Calculated properties

Ti₃NbPt₁₂ in P4/mmm; DFT (r2SCAN); Nb-site Vzz: 1.64 ×10²¹ V/m²; Nb quadrupolar asymmetry parameter ηQ: 0.00; magnitude of the Nb quadrupole coupling constant: 12.7 MHz; highest NQR transition frequency for Nb: 2.12 MHz
La₂Co₂Zn₃ in C2/m; DFT (r2SCAN); modulus of rigidity: 25.5 GPa; modulus of elasticity in tension: 67.8 GPa; ν: 0.33; ρ: 7.33 g/cm^3; hydrostatic bulk modulus: 64.9 GPa; elastic anisotropy (universal index): 1.2
Mg₄Cu₃ in I4/mmm; DFT (r2SCAN); plasma energy: 7.30 eV; root-mean-square Fermi velocity: 11.1 ×10⁵ m/s; ρ0λ product: 10.6 ×10⁻¹⁶ Ω m²; ωp,min: 7.13 eV; maximum plasma frequency: 7.39 eV; best-axis ρλ: 10.0 ×10⁻¹⁶ Ω m²
Rb₂Pa₂PuSe₆ in C2/m; r2SCAN+rVV10; nearest-neighbour Pa–Se distance: 2.89 Å; nearest-neighbour Pu–Se distance: 2.97 Å; nearest-neighbour Rb–Se distance: 3.44 Å
Sr₂Ag₂Al in C2/m; DFT (r2SCAN); 4d orbital population per Ag atom (occupied states): 9.9; Ag 4d-band center vs. EF (occupied states): -5.14 eV; 3p orbital population per Al atom (occupied states): 2.8; Al 3p-band center vs. EF (occupied states): -2.00 eV
FrKSb3 in Fmmm; r2SCAN+rVV10; shortest Sb–Sb distance: 2.78 Å; nearest-neighbour K–Sb distance: 3.69 Å; nearest-neighbour Fr–Sb distance: 3.96 Å
NaLaOsH6 in F-43m; DFT (r2SCAN); E_hull: 0.0 meV atom⁻¹; atomisation energy per atom: 3.61 eV per atom; ρ: 6.05 g/cm^3; heat of formation with spin-orbit effects included: -0.591 eV per atom
BeInF₅ in C2/c; DFT (r2SCAN); r2SCAN Eg w/o SOC: 6.15 eV